chalcopyrite copper indium sulfide in I-42d, -1.5% biaxial strain parallel to (001) by r2SCAN meta-GGA -> strain normal to the (001) plane 1.962 %
Li3TaSe2Te2 in Cmm2, +1.5% uniaxial strain along [010] by PET-OMat-S (machine-learned potential) -> energy relative to the unstrained cell 0.245 meV/atom, uniaxial stress, positive in tension 0.159 GPa
Cu2MnTiS2Se2 in Fmm2 by HSE06 hybrid DFT (remark: not the ground state) -> calculated band gap 1.6 eV
NaLiCl2 in Amm2 by PET-OMat-S (machine-learned potential) (remark: doubtful: the cell and its end members may not have kept one structure) -> energy of mixing from LiCl and NaCl in the P63/mmc structure 44.50 meV/atom